HfZrPt2Ga4 (Amm2), at 8 GPa by DFT (LDA) => DOS near E_F (about ±0.2 eV) 0.365 states/eV per atom
Cd2Pb2SnS5 (R3m) by DFT (PBEsol) => lowest zone-center optical phonon frequency (negative if imaginary) 37.12 1/cm